Computed values

| Formula | Symmetry | Case | Theory | Remark | Result |
|---|---|---|---|---|---|
| monoclinic InSbS | Cm, #8 | - | r2SCAN+rVV10 | - | RMS atomic displacement (S, a axis, 298 K) 0.145 Å; S rms displacement from equilibrium along b, ⟨u_b²⟩^(1/2), at 298 K 0.105 Å; root-mean-square displacement of sulfur along the c axis at 298 K 0.133 Å |
| trigonal FeScIrO6 | P-31c, #163 | 193Ir Mössbauer spectroscopy | r2SCAN meta-GGA | - | quadrupole splitting ΔEQ of Ir 0.53 mm/s; Vzz at the Ir nucleus 3.41 ×10²¹ V/m²; EFG asymmetry (Ir) 0.00 |
| Sc3Mg2Ni2 | Cmmm | - | r2SCAN meta-GGA | - | Néel temperature TN 66 K; mean-field transition temperature TMF 86 K |
| orthorhombic ordered ZnSn0.5Ge0.5N2 | Pmn2_1, #31 | - | GW (G0W0 from r2SCAN) | - | theoretical energy band gap 2.1 eV |
| orthorhombic LiPu2N3 | Immm, #71 | - | r2SCAN meta-GGA | - | E_coh 5.04 eV/atom; volumetric mass density 10.46 g/cm3 |
| tetragonal BeGeP2 | I-42d, #122 | - | r2SCAN meta-GGA | - | Frohlich constant for electrons 0.127; electron-polaron binding energy Eb 6.2 meV; polaron effective mass m*p (electron) 0.43 mₑ |
| Mg4Ag3Au2 | C2/m | 197Au Mössbauer spectrum | r2SCAN meta-GGA | - | quadrupole splitting ΔEQ of Au -0.33 mm/s; Vzz at the Au nucleus -3.08 ×10²¹ V/m²; EFG asymmetry (Au) 0.32 |
| rhombohedral Rb3Ce3HfS8 | R-3m, #166 | - | HSE06 hybrid DFT | - | theoretical direct band gap 2.69 eV |
| rocksalt ScN | Fm-3m, #225 | substitutional S impurity at the N site (S_N), in the growth environment that most promotes this defect | r2SCAN with HSE06 band edges | further charges may be stable | formation energy in the +1 charge state with the Fermi level at the valence band maximum 0.06 eV; formation energy in the 0 charge state with the Fermi level at the valence band maximum 0.97 eV |
| hexagonal LaIrGe | P6_3/mmc, #194 | 193Ir Mössbauer spectroscopy | r2SCAN meta-GGA | - | quadrupole splitting ΔEQ of Ir 4.34 mm/s; Vzz at the Ir nucleus 28.1 ×10²¹ V/m²; EFG asymmetry (Ir) 0.00 |
| cubic Ba4O3 | P-43m, #215 | substitutional Cl impurity at the O site (Cl_O), in the growth environment that most promotes this defect | r2SCAN+rVV10 with HSE06 band edges | - | formation energy in the +1 charge state with the Fermi level at the valence band maximum 0.54 eV; formation energy in the 0 charge state with the Fermi level at the valence band maximum 0.44 eV; formation energy in the -1 charge state with the Fermi level at the valence band maximum 0.74 eV; formation energy in the -2 charge state with the Fermi level at the valence band maximum 1.35 eV |
| SrFeIrAs2 | I-4m2 | - | r2SCAN meta-GGA | - | site-averaged Fe spin moment (incl. induced contributions) 2.9 μ_B |
| cubic Pd6PtZn | Fm-3m, #225 | - | r2SCAN meta-GGA | - | a* value 2 |
| orthorhombic KAsO3 | P2_12_12_1, #19 | - | r2SCAN meta-GGA | - | RMS atomic displacement (K, a axis, 298 K) 0.151 Å; K rms displacement from equilibrium along b, ⟨u_b²⟩^(1/2), at 298 K 0.154 Å; root-mean-square displacement of potassium along the c axis at 298 K 0.169 Å; RMS atomic displacement (As, a axis, 298 K) 0.101 Å; As rms displacement from equilibrium along b, ⟨u_b²⟩^(1/2), at 298 K 0.130 Å; root-mean-square displacement of arsenic along the c axis at 298 K 0.121 Å |
| RhPt2Au | R-3m | - | r2SCAN + SOC | - | m_orb(Rh) for M ∥ c 0.091 μ_B; m_orb(Pt) for M ∥ c 0.076 μ_B; Rh orbital moment for magnetization along the a axis 0.030 μ_B; Pt orbital moment for magnetization along the a axis 0.100 μ_B; Au orbital moment for magnetization along the a axis 0.001 μ_B |
| monoclinic AgPd3Cl8 | C2/m, #12 | - | r2SCAN+rVV10 shifted to the HSE06 gap | - | n(589 nm) 1.62 |
| orthorhombic Ca3Ga5 | Cmcm, #63 | holes in the valence band | r2SCAN + SOC | The undoped crystal's own electrons and holes change the coefficient by 10 μV/K or more up to 10²¹ per cm³ at 300 K, up to 10²¹ at 600 K and up to 10²¹ at 900 K, and the second set's often at heavier doping and lower temperature too. Those values hang on the overlap, and on giving electrons and holes the same relaxation time. r2SCAN can close a real gap. HSE06 gives these bands no gap | maximum PF/τ at 300 K 0.39 ×10¹⁰ W/(m K² s); maximum PF/τ at 600 K 2.2 ×10¹⁰ W/(m K² s) |
| tetragonal MoRhPdPt | P4mm, #99 | - | r2SCAN meta-GGA | - | Vzz at the Mo nucleus 0.96 ×10²¹ V/m²; absolute value of eQV_zz/h at the molybdenum nucleus 0.513 MHz; max. NQR freq. (Mo) 0.154 MHz |
| amorphous Fe61B20Hf19 | - | - | r2SCAN meta-GGA | a learned potential made the glass; the density missed its lab check | mean coordination by solid-angle shells 11.945; mean bond length by solid-angle shells 2.584 Å |
| monoclinic YAuSnTe3 | P2_1/m, #11 | - | r2SCAN+rVV10 | - | Vzz at the Au nucleus 22.5 ×10²¹ V/m²; EFG asymmetry (Au) 0.55; absolute value of eQV_zz/h at the gold nucleus 297 MHz; max. NQR freq. (Au) 156 MHz |
| monoclinic BiTeSe3 | P2_1/m, #11 | holes in the valence band | HSE06 + SOC | - | maximum PF/τ at 300 K 0.24 ×10¹⁰ W/(m K² s) |
| Gd3Si5/AlGaN2 (0001) interface | - | - | r2SCAN meta-GGA | - | interfacial energy σ 0.69 J/m² |
| La2Rh3IrSn4 | P-4m2 | 193Ir Mössbauer spectrum | r2SCAN meta-GGA | - | quadrupole splitting ΔEQ of Ir 0.11 mm/s; Vzz at the Ir nucleus 0.71 ×10²¹ V/m²; EFG asymmetry (Ir) 0.00 |
| cubic Ba3Ta4O12 | Im-3m, #229 | - | r2SCAN meta-GGA | - | solar-weighted absorptance of an optically thick sample 51 %; T_vis of a 10 nm film 98 % |
| triclinic KMnCl3·2H2O | P-1, #2 | - | r2SCAN + SOC | - | magnetocrystalline anisotropy constant 0.064 MJ/m³; magnetocrystalline energy 0.070 meV per magnetic atom; μ₀H_a 0.48 T; magnetic hardness parameter 0.85; upper limit of the energy product 22 kJ/m³ |
| tetragonal Ba8Bi4H2O | I4/mmm, #139 | negative charge carriers (e⁻) | r2SCAN + SOC | The undoped crystal's own electrons and holes change the coefficient by 10 μV/K or more up to 10¹⁸ per cm³ at 600 K and up to 10¹⁹ at 900 K, and the second set's often at heavier doping and lower temperature too. Those values, of which some even have their sign reversed, hang on the gap, and on giving electrons and holes the same relaxation time. r2SCAN usually makes a gap too narrow | thermoelectric power (TEP) at 900 K with doping of 1e+18 per cubic centimetre 17 μV K⁻¹ |
| orthorhombic ordered AgSn0.5Ge0.5S2 | Pmn2_1, #31 | S vacancy (V_S), 4b (0.2, 0.19, 0.59) | DD-RSH-CAM | further charges may be stable | (0/2+) defect level above the top of the valence band 0.36 eV; (0/2+) defect level below the bottom of the conduction band 1.98 eV |
| rhombohedral Sr2Ni15Cu2 | R-3m, #166 | - | r2SCAN + SOC | - | m_orb(Sr) for M ∥ c -0.002 μ_B; Sr orbital moment for magnetization along the a axis -0.001 μ_B |
| Zr2FeIn | P4/mmm | - | r2SCAN + SOC | - | magnetocrystalline anisotropy constant -0.22 MJ/m³; magnetocrystalline energy -0.11 meV per magnetic atom |
| SbO(AsO4) | P212121 | Fe on Sb's site | r2SCAN with HSE06 band edges | - | (2-/1-) defect level below the bottom of the conduction band 0.70 eV |
| monoclinic BaGa2O4 | Cc, #9 | - | r2SCAN meta-GGA | - | RMS atomic displacement (Ba, a axis, 298 K) 0.106 Å; Ba rms displacement from equilibrium along b, ⟨u_b²⟩^(1/2), at 298 K 0.122 Å; root-mean-square displacement of barium along the c axis at 298 K 0.087 Å; RMS atomic displacement (Ga, a axis, 298 K) 0.092 Å; Ga rms displacement from equilibrium along b, ⟨u_b²⟩^(1/2), at 298 K 0.088 Å; root-mean-square displacement of gallium along the c axis at 298 K 0.083 Å |
| hexagonal Li3AuHg2In3 | P-62m, #189 | - | r2SCAN meta-GGA | - | EFG asymmetry (Hg) 0.00; absolute value of eQV_zz/h at the mercury nucleus 315 MHz; max. NQR freq. (Hg) 157 MHz |